DFT results

transition-state theory on rev-vdW-DF2//r2SCAN+rVV10 run on pristine W(110), H2O adsorbed on a full inhibitor layer of pyrrole (bound by pyrrole → C4H4N* + ½ H2; 4.7 per nm²), surface cell area 1.48 nm² (remark: r2SCAN+rVV10 missed its lab check on layers' densities and losses) finished: Arrhenius activation energy E_a,des for desorption of the intact molecule, T = 250 °C = 0.33 eV, lg(k_des/s⁻¹), molecular desorption, T = 150 °C = 11.2, lg(k_des/s⁻¹), molecular desorption, T = 250 °C = 12.0, lg(k_des/s⁻¹), molecular desorption, T = 350 °C = 12.5, lg(k_des/s⁻¹), molecular desorption, T = 450 °C = 12.8
transition-state theory on ωB97M-V//r2SCAN+rVV10 run on amorphous HfO2 surface with an OH density of 6.7 nm⁻², tetrakis(dimethylamido)hafnium adsorbed on a full inhibitor layer of imidazole (bound by imidazole + OH* → C3H3N2* + H2O; 3.3 per nm²), less one molecule per cell,, surface cell area 1.19 nm² (remark: not checked against measurements; a better pose may have been missed; one patch of a glass that a learned potential made; with estimated vibrations) finished: Arrhenius activation energy E_a,des for desorption of the intact molecule, T = 250 °C = 1.30 eV, lg(k_des/s⁻¹), molecular desorption, T = 150 °C = 3.5, lg(k_des/s⁻¹), molecular desorption, T = 250 °C = 6.5, lg(k_des/s⁻¹), molecular desorption, T = 350 °C = 8.5
transition-state theory on ωB97M-V//r2SCAN+rVV10 run on amorphous SiO2 surface with an OH density of 4.1 nm⁻², reaction [C6H5O3P]H* + MoO2Cl2 → [C6H5O3P]MoO2Cl* + HCl at a full inhibitor layer of phenylphosphonic acid (bound by PhPO3H2 + OH* → PC6H6O3* + H2O; 3.4 per nm²), less one molecule per cell,, 1.45 nm² supercell, gas pressure 10 Pa (remark: not checked against measurements; a chelated product may be lower; one patch of a glass that a learned potential made; the slab has a lower form; with estimated vibrations) finished: lg(r_net / s⁻¹) per site, competing pathways excluded, T = 250 °C = 2.2, lg(r_net / s⁻¹) per site, competing pathways excluded, T = 400 °C = 1.8, lg(r_net / s⁻¹) per site, competing pathways excluded, T = 550 °C = 1.3
transition-state theory on optB88-vdW//r2SCAN+rVV10 run on Si0.5Ge0.5(100) carrying OH on the Si and H on the Ge of each dimer, alternately on either side of the row, reaction Ge-H* + MoCl5 → Ge-MoCl4* + HCl at a full inhibitor layer of (dimethylamino)trimethylsilane (bound by SiMe3(NMe2) + H* → SiC3H9* + C2H7N; 3.3 per nm²), less one molecule per cell,, 1.22 nm² supercell, gas pressure 10 Pa (remark: not checked against measurements; an electron may have moved between the precursor and the surface; from a constrained structure, not a true saddle; one random arrangement of the alloy; with estimated vibrations) finished: base-10 logarithm of the unimolecular rate constant from the adsorbed state in s⁻¹ at 400 °C = -1.3
transition-state theory on optB88-vdW//r2SCAN+rVV10 run on pristine Ru(0001), tetrakis(dimethylamido)hafnium adsorbed on a full inhibitor layer of butylsilane (bound by SiH3(nBu) → SiC4H10* + H2; 6.3 per nm²), less one molecule per cell,, 1.57 nm² supercell, gas pressure 10 Pa (remark: not checked against measurements; the reference layer relaxed to a lower form; with estimated vibrations) finished: log10 θ_eq of the intact molecule at 250 °C, neglecting reactions = -8.0
transition-state theory on optB88-vdW//r2SCAN+rVV10 run on bare W-terminated WC(0001), reaction Ru(dmbd)(CO)3 → C9H9O3Ru* + H* (by C-H scission; Ru(dmbd)(CO)3 = tricarbonyl(2,3-dimethylbutadiene)ruthenium), 0.88 nm² supercell, gas pressure 10 Pa (remark: r2SCAN+rVV10 missed its lab check on sticking probabilities; a lower path may exist; crowded by its periodic images; with estimated vibrations) finished: lg(r_net / s⁻¹) per site, competing pathways excluded, T = 150 °C = 4.0, lg(r_net / s⁻¹) per site, competing pathways excluded, T = 250 °C = 4.1, lg(r_net / s⁻¹) per site, competing pathways excluded, T = 350 °C = 4.1, lg(r_net / s⁻¹) per site, competing pathways excluded, T = 450 °C = 4.1
transition-state theory on r2SCAN+rVV10 run on clean (100)-oriented TiN surface, Mo(CO)6 adsorbed on a full inhibitor layer of trimethoxy(propyl)silane (bound by Si(nPr)(OMe)3 → SiC5H13O2* + CH3O*; 1.7 per nm²), surface cell area 1.78 nm² (remark: not checked against measurements; with estimated vibrations) finished: Arrhenius activation energy E_a,des for desorption of the intact molecule, T = 250 °C = 0.65 eV, log10 of the prefactor of molecular desorption in s⁻¹ at 250 °C = 18.9, lg(k_des/s⁻¹), molecular desorption, T = 150 °C = 11.1, lg(k_des/s⁻¹), molecular desorption, T = 250 °C = 12.6
r2SCAN+rVV10 run on native cobalt oxide, modelled as wurtzite CoO(0001) with 5.7 bridging OH/nm², reaction C4H12NOSi* + H2 → C4H13NOSi + H* at a full inhibitor layer of bis(dimethylamino)dimethylsilane (bound by SiMe2(NMe2)2 + H* → SiC4H12N* + C2H7N; 2.8 per nm²), surface cell area 1.40 nm² (remark: this method missed its lab check on layers' densities and losses) finished: activation barrier from the adsorbed state = 0.76 eV, saddle-point energy relative to the isolated reactants = 0.71 eV, adsorbed-product state energy with respect to the isolated reactants = 0.66 eV, net reaction energy with reactants and products at infinite separation = 1.69 eV, desorption energy E_des of the gas-phase product = 1.03 eV
transition-state theory on r2SCAN+rVV10 run on amorphous MoO3 slab with a surface OH density of 4.1 per nm², modeling the native oxide on molybdenum, reaction Ru(tmm)(CO)3 → Ru(tmm)(CO)2* + CO (Ru(tmm)(CO)3 = tricarbonyl(trimethylenemethane)ruthenium) at a full inhibitor layer of (dimethylamino)trimethylsilane (bound by SiMe3(NMe2) + H* → SiC3H9* + C2H7N; 2.7 per nm²), 1.46 nm² supercell, gas pressure 10 Pa (remark: not checked against measurements; one patch of a glass that a learned potential made; with estimated vibrations) finished: lg(r_net / s⁻¹) per site, competing pathways excluded, T = 350 °C = -12.5
r2SCAN+rVV10 run on amorphous Al2O3 surface with an OH density of 7.2 nm⁻², reaction O-[C3H9Si]* + ZnEt2 → O-ZnEt* + [C3H9Si]Et (ZnEt2 = diethylzinc) at a full inhibitor layer of (dimethylamino)trimethylsilane (bound by SiMe3(NMe2) + H* → SiC3H9* + C2H7N; 2.7 per nm²), surface cell area 1.11 nm² (remark: one patch of a glass that a learned potential made; the slab has a lower form) finished: transition-state Si–C distance (reacting atoms) = 2.19 angstrom, transition-state Zn–O distance (reacting atoms) = 1.89 angstrom, transition-state Si–O distance (reacting atoms) = 1.80 angstrom, transition-state Zn–C distance (reacting atoms) = 2.24 angstrom
rev-vdW-DF2//r2SCAN+rVV10 run on amorphous TiO2 with 4.1 OH per nm², reaction O-H* + TiCl4 → O-TiCl3* + HCl at a full inhibitor layer of acetylacetone (enol) (bound by Hacac + OH* → C5H7O2* + H2O; 2.0 per nm²), 1.46 nm² cell (remark: not checked against measurements; from a constrained structure, not a true saddle; one patch of a glass that a learned potential made; the products lie above the transition state) finished: saddle-point energy relative to the isolated reactants = -0.54 eV, ΔE‡ shift of the TS level by the inhibitor (inhibited − uninhibited, best site on each) = 0.26 eV
transition-state theory on optB88-vdW//r2SCAN+rVV10 run on amorphous Si3N4 with 4.3 NH2 and 4.3 NH per nm², carrying the product of N-H* + MoO2(acac)2 → N-MoO2(acac)* + Hacac, H2 adsorbed, 2.33 nm² supercell, gas pressure 10 Pa (remark: not checked against measurements; one patch of a glass that a learned potential made; the precursor's own reaction is doubtful; the reference surface relaxed to a lower form; the slab has a lower form) finished: log10 θ_eq of the intact molecule at 250 °C, neglecting reactions = -7.3
transition-state theory on HSE06-D3(BJ)//r2SCAN+rVV10 run on rutile SnO2(110) bearing 4.7 on-top (terminal) OH and 4.7 bridging OH per square nanometre, MoOCl4 adsorbed, surface cell area 1.29 nm² (remark: not checked against measurements; a lower, reacted state exists; includes a surface proton's move; sensitive to the slab's thickness) finished: Arrhenius activation energy E_a,des for desorption of the intact molecule, T = 250 °C = 1.42 eV, lg(k_des/s⁻¹), molecular desorption, T = 150 °C = 0.4, lg(k_des/s⁻¹), molecular desorption, T = 250 °C = 3.6, lg(k_des/s⁻¹), molecular desorption, T = 350 °C = 5.8, lg(k_des/s⁻¹), molecular desorption, T = 450 °C = 7.4
rev-vdW-DF2//r2SCAN+rVV10 run on clean (100)-oriented TiC surface, reaction Ru(tmm)(CO)3 → Ru(tmm)(CO)2* + CO* (Ru(tmm)(CO)3 = tricarbonyl(trimethylenemethane)ruthenium), surface cell area 1.21 nm² (remark: r2SCAN+rVV10 missed its lab check on barriers; a lower, reacted state exists) finished: activation barrier from the adsorbed state = 0.67 eV
transition-state theory on optB88-vdW//r2SCAN+rVV10 run on bare Mo(110), reaction C8H17S* → C8H17* + S* at a full inhibitor layer of 1-octanethiol (bound by OctSH → C8H17S* + ½ H2; 5.9 per nm²), 1.54 nm² cell (remark: r2SCAN+rVV10 missed its lab check on layers' densities and losses; with estimated vibrations) finished: E_a(forward, 250 °C) in the Arrhenius rate law = 0.64 eV, log10(k_f/s⁻¹) at 250 °C = 7.2, log10(r_fwd / s⁻¹) per site at 250 °C, reverse reaction neglected = 7.2
rev-vdW-DF2//r2SCAN+rVV10 run on amorphous RuO2 film on Ru(0001) bearing 3.8 OH/nm² (model of the native oxide on Ru), reaction O-H* + Ru(tmm)(CO)3 → O-Ru(CO)3(tmm·H)* (Ru(tmm)(CO)3 = tricarbonyl(trimethylenemethane)ruthenium) at a full inhibitor layer of acetylacetone (enol) (bound by Hacac + OH* → C5H7O2* + H2O; 2.5 per nm²), less one molecule per cell,, surface cell area 1.57 nm² (remark: not checked against measurements; from a constrained structure, not a true saddle; its electronic state is in doubt; one patch of a glass that a learned potential made; the true top may be higher) finished: saddle-point energy relative to the isolated reactants = 0.46 eV, ΔE‡ shift of the TS level by the inhibitor (inhibited − uninhibited, best site on each) = 0.36 eV